First-principles data

Q: What does HSE give for Sr on Hf's site next to interstitial H in monoclinic HfO2 (P21/c) (charge 0, spin 1/2, about C1 symmetry, nucleus: Sr with 7 O at 2.30 to 2.49 Å and 1 H at 2.75 Å, part of the defect, 2.36 Å from the atom with the most spin) (remark: this charge is never the stable one; the isotropic part lacks core polarization)?
A: The isotropic ⁸⁷Sr hyperfine coupling a is -18.0 MHz and the axial ⁸⁷Sr hyperfine coupling b (A∥ = a + 2b) is -5.63 MHz.